Simulation summary

- HfO2 (Pca21), F on O's site next to Ti on Hf's site, charge 0, spin 1/2, on the O site with 3 Hf at a mean 2.10 Å, about C1 symmetry, nucleus: F with 1 Ti at 2.15 Å and 2 Hf at 2.26 to 2.27 Å, part of the defect, 2.15 Å from the atom with the most spin: DD-PBE0 on HSE06 geometries (remark: the electron may be partly the host's own) ¹⁹F isotropic hfc constant -2.86 MHz, anisotropic ¹⁹F hyperfine constant b (A∥ = a + 2b) 10.9 MHz, site spin magnetisation (Voronoi-cell integration) 0.015 electrons